First-principles data

[DFT (r2SCAN)] Ca₂AgSn₅ [I4̄2m, No. 121]: mean Ca Bader volume = 14.6 Å3, mean Ag Bader volume = 24.9 Å3, mean Sn Bader volume = 31.0 Å3
[DFT (r2SCAN)] Ca₂MgMoO₆ [P2₁/c, No. 14]: mean Ca Bader volume = 11.4 Å3, mean Mg Bader volume = 4.5 Å3, mean Mo Bader volume = 8.2 Å3, mean O Bader volume = 13.2 Å3
[DFT (r2SCAN)] Sc3Ru3Ge2As [P-62m]: mean Sc Bader volume = 10.4 Å3, mean Ru Bader volume = 19.4 Å3, mean Ge Bader volume = 20.6 Å3, mean As Bader volume = 15.2 Å3
[DFT (r2SCAN)] FePd₉Bi₂ [P4/mmm, No. 123]: mean Fe Bader volume = 11.1 Å3, mean Pd Bader volume = 16.3 Å3, mean Bi Bader volume = 18.6 Å3
[r²SCAN+rVV10] CsK₂TaTe₄ [I4̄2m, No. 121]: mean Cs Bader volume = 39.2 Å3, mean K Bader volume = 24.2 Å3, mean Ta Bader volume = 18.9 Å3, mean Te Bader volume = 55.0 Å3
[DFT (r2SCAN)] Zr₂PtSi₂ [C2/m, No. 12]: mean Zr Bader volume = 14.7 Å3, mean Pt Bader volume = 22.2 Å3, mean Si Bader volume = 17.0 Å3
[DFT (r2SCAN)] Ca₂Ir₂Zn₃Sn [Cm, No. 8]: mean Ca Bader volume = 14.1 Å3, mean Ir Bader volume = 26.7 Å3, mean Zn Bader volume = 18.0 Å3, mean Sn Bader volume = 24.5 Å3
[r²SCAN+rVV10] K₃Tl₃HgBr₈ [R3̄m, No. 166]: mean K Bader volume = 21.9 Å3, mean Tl Bader volume = 33.3 Å3, mean Hg Bader volume = 21.6 Å3, mean Br Bader volume = 40.7 Å3